* TaN(001)/a-Al2O3/TaN(001) stack with 4.8 extra O atoms per nm², N atom (bonded to 6 Ta at 2.19 to 2.29 Å; 3.1 Å from the defect's centre; 2.3 Å into the electrode from the electrode's outer plane) at an N vacancy (in the electrode's outer plane) in a stack: r²SCAN (remark: one small model of the interface; the stack has a lower, rebuilt form) Bader charge of N (ground state) -1.84 e
* bare InAs(110) facet, reaction H2O → OH* + H* (dissociative adsorption), 1.57 nm² surface cell: r2SCAN+rVV10 zero-point correction to the activation barrier (from the adsorbed state) -0.18 eV, zero-point correction to the transition-state energy (relative to the separated reactants) -0.09 eV, zero-point correction to the adsorption energy before reaction 0.09 eV, zero-point correction to the reaction energy (from the separated reactants to the product) -0.04 eV
* O vacancy complexed with NH near the o-Hf0.5Zr0.5O2(100)/a-SiO2 heterointerface, in orthorhombic Hf0.5Zr0.5O2, 0.3 Å from interface 1: HSE (remark: one site in one model; this method missed its lab check) isotropic Zr-91 hyperfine coupling of the atom with the most spin (charge state -1) 110.0 MHz
* ordered Hf0.5Zr0.5O2 in Pc, #7, Mg_Hf–Ti_Hf, polar orthorhombic phase, Hf and Zr in alternate (001) planes, charge 0, atom: Mg with 7 O at 2.00 to 2.56 Å, part of the defect: HSE06 ΔSCF on r2SCAN geometries (remark: such values missed their lab check, which had only other elements; the frozen core may make Mg's shifts 10 to 20% too large) core-level Mg 2p binding-energy shift (relative to Mg on Hf's site at charge -2) 0.30 eV